At the r²SCAN level, ScRh$_4$Zn$_8$ [I4/mmm, no. 139] shows an electronic density of states at the Fermi level N(E$_F$) of 0.34 per eV per atom.
At the r²SCAN level, Y3Ru8B6 [Fmmm] shows an electronic density of states at the Fermi level N(E$_F$) of 0.63 per eV per atom.
At the r²SCAN level, NpBPO [Pmc2$_1$, no. 26] shows an electronic density of states at the Fermi level N(E$_F$) of 0.12 per eV per atom.
At the r²SCAN+rVV10 level, La$_3$Te$_2$S$_2$ [C2/m, no. 12] shows an electronic density of states at the Fermi level N(E$_F$) of 0.43 per eV per atom.
At the r²SCAN level, Zr$_2$PtGa$_3$ [Fmmm, no. 69] shows an electronic density of states at the Fermi level N(E$_F$) of 0.39 per eV per atom.
According to r²SCAN, Rh$_{14}$IrPt [Amm2, no. 38] has an electronic density of states at the Fermi level N(E$_F$) of 1.37 per eV per atom.
According to r²SCAN, LaCuGa2Si [Imm2] has an electronic density of states at the Fermi level N(E$_F$) of 0.25 per eV per atom.
At the r²SCAN level, Ca$_8$Al$_2$Ge [Immm, no. 71] shows an electronic density of states at the Fermi level N(E$_F$) of 0.33 per eV per atom.
According to r²SCAN, VPd$_3$Cu$_2$ [P4/mmm, no. 123] has an electronic density of states at the Fermi level N(E$_F$) of 0.65 per eV per atom.
According to r²SCAN, HfNbNi$_6$ [P$\bar{6}$m2, no. 187] has an electronic density of states at the Fermi level N(E$_F$) of 0.52 per eV per atom.
At the r²SCAN level, Ca$_2$IrPtN [P4/mmm, no. 123] shows an electronic density of states at the Fermi level N(E$_F$) of 0.28 per eV per atom.
At the r²SCAN level, YIn$_4$ [Imma, no. 74] shows an electronic density of states at the Fermi level N(E$_F$) of 0.34 per eV per atom.
At the r²SCAN level, Zr$_4$CuP [P4/mcc, no. 124] shows an electronic density of states at the Fermi level N(E$_F$) of 0.81 per eV per atom.
At the r²SCAN level, ScMgAl$_2$ [P4/mmm, no. 123] shows an electronic density of states at the Fermi level N(E$_F$) of 0.30 per eV per atom.
At the r²SCAN level, Mg$_2$Pd$_4$Ag$_3$ [C2/m, no. 12] shows an electronic density of states at the Fermi level N(E$_F$) of 0.28 per eV per atom.
At the r²SCAN+rVV10 level, Ba$_{12}$Pt$_2$Bi$_5$ [C2/m, no. 12] shows an electronic density of states at the Fermi level N(E$_F$) of 0.15 per eV per atom.
At the r²SCAN level, LaNi2Ge [P63/mmc] shows an electronic density of states at the Fermi level N(E$_F$) of 0.63 per eV per atom.
At the r²SCAN level, Y$_2$Pd$_9$Cu [P4/mmm, no. 123] shows an electronic density of states at the Fermi level N(E$_F$) of 0.90 per eV per atom.
According to r²SCAN, Y5RuSi2 [Pbam] has an electronic density of states at the Fermi level N(E$_F$) of 0.71 per eV per atom.
According to r²SCAN, Y$_4$CSe [P2/m, no. 10] has an electronic density of states at the Fermi level N(E$_F$) of 0.49 per eV per atom.
At the r²SCAN level, Y$_4$Ru$_2$In$_5$ [P2/m, no. 10] shows an electronic density of states at the Fermi level N(E$_F$) of 0.66 per eV per atom.
According to r²SCAN, MnRuSn$_4$ [I4/mcm, no. 140] has an electronic density of states at the Fermi level N(E$_F$) of 0.11 per eV per atom.
At the r²SCAN level, Sc$_2$Zn$_2$Sn [P4/mbm, no. 127] shows an electronic density of states at the Fermi level N(E$_F$) of 0.36 per eV per atom.
At the r²SCAN+rVV10 level, Ag$_2$HgSnTeSe$_3$ [Cm, no. 8] shows an electronic density of states at the Fermi level N(E$_F$) of 0.005 per eV per atom.